{"formula": "AlN(0001), with three F for every four top Al atoms", "case": "surface F atom (bonded to Al, and to W of the adsorbate; level with the adsorbate-free surface's top heavy atom) beside intact adsorbed WF6, coverage 1.00 per nm²", "xc": "r²SCAN+rVV10", "remark": "the slab has an unscreened polarization field; a bond of the surface opens", "F–Al bond length [Å]": 1.81, "interatomic distance of the F-W bond (substrate to adsorbate) [Å]": 2.07}